Simulation summary

At the r2SCAN+rVV10 level, SrAg2Se2 [P-3m1, no. 164] shows a ΔEf of -1.01 eV per atom.

At the hybrid DFT (HSE06) level, Na2MgSiO4 [Pc, no. 7] shows a ΔEf of -2.54 eV per atom.

According to DFT (r2SCAN), Ho3GaS6 [Cmc21] has a ΔEf of -2.02 eV per atom.

At the DFT (r2SCAN) level, Y4AsS3 [Pm-3m, no. 221] shows a ΔEf of -2.17 eV per atom.